Simulation summary

formula & system & theory & remark & result \\
\hline
amorphous Ga-Zn oxide (Ga:Zn = 1:1) & Ga atom (bonded to 4 O; to 5 O without the defect; 3.90 Å from the defect) at an O vacancy (charge 0; the missing O was bonded to 2 Ga and 1 Zn; nearest metals Ga at 1.5 Å, Ga at 1.7 Å, Ga at 3.5 Å, Ga at 3.6 Å and Zn at 3.6 Å) & HSE06 on r2SCAN geometries & such values missed their lab check; a learned potential made the glass; includes a lasting rearrangement of the glass & quadrupole coupling C_Q of ⁷¹Ga -20.8 MHz \\
amorphous In-Ga oxide (In:Ga = 1:5) & Ga atom (neighbours O at 1.87, 1.90, 1.96 and 1.98 Å; H at 1.61 Å; nearest metal Ga at 2.75 Å; 1.61 Å from the defect) at an O vacancy with two H 3.9 and 4.1 Å away (charge 0; as two H on metals; the missing O was bonded to 3 Ga; the metals nearest to the vacant site are Ga at 2.1 Å, Ga at 2.1 Å, Ga at 2.8 Å, Ga at 2.9 Å and Ga at 2.9 Å) & HSE06 on r2SCAN geometries & such values missed their lab check; a learned potential made the glass; includes a lasting rearrangement of the glass & quadrupole coupling C_Q of ⁷¹Ga -27.1 MHz; field-gradient asymmetry η 0.50 \\
amorphous In-Ga-Zn oxide (In:Ga:Zn = 1:4:1) & Ga atom (bonded to 6 O at 1.91 to 2.19 Å), defect-free, quenched sample 6 & r2SCAN & such values missed their lab check; a learned potential made the glass & quadrupole coupling C_Q of ⁷¹Ga 17.9 MHz; field-gradient asymmetry η 0.63 \\
amorphous Ga-Zn-O with Ga:Zn = 2:1 & Ga atom (bonded to 4 O; 2.70 Å from the defect) at interstitial H (charge -1; as H on metal; nearest metals Ga at 1.6 Å, Ga at 2.7 Å, Zn at 2.8 Å, Zn at 3.0 Å and Ga at 3.0 Å) & HSE06 on r2SCAN geometries & such values missed their lab check; a learned potential made the glass; usually not the lowest form at this charge; includes a lasting rearrangement of the glass & quadrupole coupling C_Q of ⁷¹Ga 31.6 MHz \\
amorphous In-Ga-Zn oxide (In:Ga:Zn = 3:1:1) & Ga atom (bonded to 4 O; 2.65 Å from the defect) at interstitial H (charge +1; as a hydroxyl; nearest metals In at 2.6 Å, Ga at 2.7 Å, In at 2.7 Å, In at 2.9 Å and In at 3.0 Å) & HSE06 on r2SCAN geometries & such values missed their lab check; a learned potential made the glass & quadrupole coupling C_Q of ⁷¹Ga -13.5 MHz \\
amorphous Ga-Zn-O with Ga:Zn = 5:1 & Ga atom (bonded to 4 O at 1.78 to 1.89 Å), quenched structure 6, no defects & r2SCAN & such values missed their lab check; a learned potential made the glass & quadrupole coupling C_Q of ⁷¹Ga -16.8 MHz; field-gradient asymmetry η 0.43 \\
amorphous multicomponent oxide with In, Ga and Zn cations in a mole ratio of 3:1:2 & Ga atom (bonded to 5 O; 3.73 Å from the defect) at interstitial H (charge +1; as a hydroxyl; nearest metals Zn at 2.4 Å, In at 2.5 Å, Zn at 2.7 Å, In at 2.8 Å and Ga at 2.8 Å) & LAK on r2SCAN geometries & such values missed their lab check; a learned potential made the glass & quadrupole coupling C_Q of ⁷¹Ga -5.5 MHz \\
amorphous multicomponent oxide with In, Ga and Zn cations in a mole ratio of 2:1:3 & Ga atom (bonded to 4 O; 3.38 Å from the defect) at an O vacancy (charge 0; the missing O was bonded to 1 In, 1 Ga and 1 Zn; nearest metals Ga at 1.7 Å, Zn at 1.7 Å, In at 2.2 Å, In at 3.0 Å and Zn at 3.3 Å) & HSE06 on r2SCAN geometries & such values missed their lab check; a learned potential made the glass & quadrupole coupling C_Q of ⁷¹Ga 19.5 MHz \\
amorphous multicomponent oxide with In, Ga and Zn cations in a mole ratio of 1:3:6 & Ga atom (bonded to 4 O at 1.81 to 1.92 Å), quenched structure 5, no defects & r2SCAN & such values missed their lab check; a learned potential made the glass & quadrupole coupling C_Q of ⁷¹Ga -19.5 MHz; field-gradient asymmetry η 0.75 \\
amorphous Ga2O3 & Ga atom (bonded to 5 O at 1.86 to 2.09 Å), defect-free, quenched sample 6 & HSE06 on r2SCAN geometries & such values missed their lab check; a learned potential made the glass & quadrupole coupling C_Q of ⁷¹Ga -25.9 MHz \\
amorphous In-Ga oxide (In:Ga = 2:1) & Ga atom (bonded to 5 O at 1.83 to 2.29 Å), defect-free, quenched sample 3 & r2SCAN & such values missed their lab check; a learned potential made the glass & quadrupole coupling C_Q of ⁷¹Ga 27.0 MHz; field-gradient asymmetry η 0.42 \\
amorphous Ga-Zn-O with Ga:Zn = 1:5 & Ga atom (bonded to 4 O; 3.84 Å from the defect) at an O vacancy holding one H (charge -1; as H on metal; the missing O was bonded to 2 Ga and 1 Zn; nearest metals Ga at 1.4 Å, Ga at 1.6 Å, Zn at 1.7 Å, Zn at 3.2 Å and Zn at 3.3 Å) & LAK on r2SCAN geometries & such values missed their lab check; a learned potential made the glass; it may ionize in a larger cell; metals trap two of the electrons, and in HSE06 such forms are almost never as stable as charge +1 & quadrupole coupling C_Q of ⁷¹Ga -22.6 MHz \\